Computed values

Calculations on GaAlAsSb (P3m1) with LDA yield a lowest zone-centre optic mode frequency (negative when imaginary) of 47.47 cm-1.
With PBE+U, we obtain for V2Sb2Fe2O9 (P2_1/c) a net magnetization of 0.00 μB/atom.
Calculations on Ge3Sn3N8 (R-3m) (+1% biaxial strain in the (11-20) plane) with PBEsol yield a me* of 0.13 m0.
Calculations on HfSiCSn (P3m1) with PBE yield a DOS near EF (about ±0.4 eV) of 0.426 states/eV per atom.
With PBEsol, we obtain for Sc2ReO5 (P4/n) a crystal density of 6.802 g/cm³, an average nearest-neighbor distance ⟨dNN⟩ of 1.977 Å, a lattice parameter a of 8.120 Å, a unit cell dimension c of 5.274 Å and a mean Sc-site bond distance (CN = 8) of 2.267 Å.
Calculations on SbGaSe2Te (C2/m) (+3% biaxial strain in the (100) plane, other dimensions held) with PBE+D3(BJ) yield a mean in-plane stress σ∥ (positive = tensile) of 2.861 GPa.
Calculations on W2Mo2SSe7 (P3m1) with PBE+D3(BJ) yield an E_form of -0.65 eV per atom.
With PET-OMat-S (machine-learned potential), we obtain for Ta2Nb3N5 (P-6m2) (-2.25% biaxial strain in the (0001) plane, other dimensions held) a lowest zone-centre optic mode frequency (negative when imaginary) of 89.50 cm-1.